Calculated properties

Compound & Space group & System & Method & Remark & Result \\
\hline
GeSe$_3$Si & C2/m & substitutional F on the Se site, site multiplicity 4, Wyckoff letter i, coordinates 0.31, 0, 0.12 & r2SCAN+rVV10 with HSE06 band edges & - & no. of unpaired electrons for defect charge +1 0.00; no. of unpaired electrons for defect charge 0 1; no. of unpaired electrons for defect charge -1 0.00 \\
Hf$_2$Ge$_{0.75}$Ga$_{0.25}$ & I4/mcm & random solid solution & DFT-r2SCAN & - & mean Hf–Ge NN distance 2.83 Å; mean Hf–Ga NN distance 2.84 Å; average first-neighbour Ge–Ge interatomic distance 2.65 Å; mean Ge–Ga NN distance 2.62 Å; average first-neighbour Ga–Ga interatomic distance 2.59 Å \\
C$_7$H$_6$CuMo$_2$N$_4$O$_7$ & P$\bar{1}$ & (0 1 1) facet, terminated by O (out of OH$_2$), with 2 H (out of OH$_2$) and N beneath & r2SCAN+rVV10 & - & γ$_{surf}$ 0.40 J m⁻² \\
half-Heusler MgPdSb & - & (1 0 0) facet, terminated by a half layer of Pd, with MgSb beneath & DFT-r2SCAN & - & directionally averaged tensile surface stress 0.5 N/m \\
monoclinic As$_2$Te$_3$ & - & substitutional Ni on the As site, site multiplicity 4, Wyckoff letter i, coordinates 0.29, 0, 0.86 & r2SCAN+rVV10 with HSE06 band edges & - & ZPL (h⁺ capture at q = -1) 0.42 eV; Franck–Condon relaxation energy on hole trapping by the -1 charge state 0.24 eV; average vibrational quantum for hole capture by a center of charge -1 9 meV; lower bound on the electron–phonon coupling strength (Huang–Rhys S) for hole capture at defect charge -1 25.5; classical hole capture barrier (q = -1) 0.03 eV \\
GdGa$_{0.625}$Al$_{0.375}$O$_3$ & Pnma & random solid solution & DFT-r2SCAN & - & ΔE$_f$ -3.17 eV/atom \\
Cu2GaAlSe4 & I-42m & Si on Al's site, in the growth that favours it most & r2SCAN with HSE06 band edges & - & ΔE$_f$(q = +1) with the Fermi energy at the VBM -0.05 eV; ΔE$_f$(q = 0) with the Fermi energy at the VBM 1.29 eV; ΔE$_f$(q = -1) with the Fermi energy at the VBM 2.97 eV \\
As$_4$Be$_2$SiSn & I$\bar{4}$ & (1 0 1) facet, As-terminated, with Be and As beneath, from the bulk band edges & DFT-HSE06 & - & valence band maximum below the vacuum level 5.12 eV \\
CuTe$_2$Y & P3m1 & Te self-interstitial, Δμ at the growth limit of lowest defect ΔH$_f$ & r2SCAN+rVV10 with HSE06 band edges & further charges may be stable & ΔE$_f$(q = 0) with the Fermi energy at the VBM 2.56 eV; ΔE$_f$(q = -1) with the Fermi energy at the VBM 4.04 eV; ΔE$_f$(q = -2) with the Fermi energy at the VBM 4.96 eV \\
ordered In$_{0.5}$Al$_{0.5}$Sb & R3m & substitutional Eu on the In site & r2SCAN+rVV10 with HSE06 band edges & further charges may be stable & no. of unpaired electrons for defect charge 0 6; no. of unpaired electrons for defect charge -1 7 \\
Na2PdCl4 & P4/ncc & (100) surface, ending in Cl over Na, from the bulk band edges & DFT-HSE06 & - & EA 3.43 eV \\
olivine S$_4$Tm$_2$Zn & - & (0 0 1) facet, Zn-terminated, with a half layer of S, S and 4 Tm beneath, from the bulk band edges & DFT-r2SCAN & 4f levels left out & EA 3.55 eV \\
ordered Ba$_{0.5}$Ca$_{0.5}$Sb$_2$ & Pm & (1 0 $\bar{2}$) facet, terminated by a half layer of Sb, with Sb and CaSb beneath & r2SCAN+rVV10 & - & workfunction 3.95 eV \\
monoclinic LaTaO4 & P21/c & Cl on O's site, site 4e at 0.45 0.08 0.79 & r2SCAN with HSE06 band edges & further charges may be stable & no. of unpaired electrons for defect charge +1 0.00; no. of unpaired electrons for defect charge 0 1 \\
Be2Ge2AsP3 & C2 & (100) surface, ending in half a plane of AsP over BeGe & DFT-r2SCAN & - & average surface energy of the two slab faces 1.15 J m⁻²; unoccupied surface-state position below the conduction band edge 0.46 eV; mean surface stress (f$_{xx}$ + f$_{yy}$)/2 (tension positive) 1.1 N/m \\
Ga$_9$Pd$_2$Yb$_3$ & Immm & (0 1 1) facet, Ga-terminated, with Ga and Yb beneath & DFT-r2SCAN & - & workfunction 4.16 eV \\
In$_4$MnS$_8$Sn & R3m & (02$\bar{2}$1) facet, terminated by S (out of 3 S), with S, In, 2 In (out of In$_2$Sn) and S beneath and, on the other side, terminated by Sn (out of In$_2$Sn), with In, 2 S (out of 3 S) and Mn beneath & DFT-r2SCAN & - & average surface energy of the two slab faces 0.32 J m⁻²; mean surface stress (f$_{xx}$ + f$_{yy}$)/2 (tension positive) 1.2 N/m \\
NiSr$_3$ & Cmcm & - & r2SCAN+rVV10 & - & theoretical band gap E$_g$ 0.00 eV \\
BaSe$_3$ & P$\bar{4}$2$_1$m & substitutional Sb on the Se site, 2c lattice site at (0, 0.5, 0.17) in reduced coordinates & r2SCAN+rVV10 with HSE06 band edges & - & FWHM at 300 K of the luminescence from electron capture by a centre of charge 0 0.35 eV \\
zinc-blende Si$_{0.5}$Ge$_{0.5}$ & - & defect pair of substitutional P on the Ge site and substitutional C on the Si site, ordered mixed crystal & DFT-HSE06 & C_Si–P_Ge(0) can rearrange into a lower defect & defect magnetic moment μ in the q = 0 state 1 μ_B \\
ordered Mg$_{0.5}$Hg$_{0.5}$Se & P$\bar{4}$m2 & vacancy on the Mg sublattice, Δμ at the growth limit of lowest defect ΔH$_f$ & r2SCAN+rVV10 with HSE06 band edges & further charges may be stable & ΔE$_f$(q = +4) with the Fermi energy at the VBM 0.97 eV; ΔE$_f$(q = +2) with the Fermi energy at the VBM 0.82 eV; ΔE$_f$(q = 0) with the Fermi energy at the VBM 1.74 eV; ΔE$_f$(q = -1) with the Fermi energy at the VBM 2.44 eV; ΔE$_f$(q = -2) with the Fermi energy at the VBM 3.25 eV \\
N$_2$TiV & P4/mmm & dilute Al impurity & DFT-r2SCAN & it replaces V; with a chemical potential of -1.68 eV for the replaced atom & impurity solution energy relative to its pure element -1.64 eV \\
ordered Mg$_{0.25}$Zn$_{0.75}$Se & P$\bar{4}$3m & substitutional Cr on the Mg site & r2SCAN with HSE06 band edges & - & ZPL position for electron capture by a center of charge +1 1.68 eV; E$_{rel}$ (e⁻ capture at q = +1) 0.31 eV; average phonon energy for electron capture in charge state +1 23 meV; lower bound to the Huang-Rhys S factor for electron capture at a centre in charge state +1 13.7; classical activation energy for non-radiative electron capture by a centre of charge +1 1.53 eV; luminescence band maximum for radiative capture of an electron by the defect with charge +1 1.37 eV \\
O$_5$PdSe$_2$ & C2/c & Pd self-interstitial, at the chemical potentials of the host's decomposition phases & r2SCAN+rVV10 with HSE06 band edges & further charges may be stable & E$_{form}$ (E$_F$ at midgap) 2.46 eV \\